Calculated properties

r²SCAN gives an O atom (bonded to 1 In, 1 Ga and 1 Zn at 1.82 to 2.12 Å) in a-InGaZnO4 (cooling rate 3 K/ps) (quenched sample no. 5, free of defects) (remark: such values missed their lab check; a learned potential made the glass) a ¹⁷O C_Q of 3.77 MHz and an electric-field-gradient (EFG) asymmetry η of 0.19.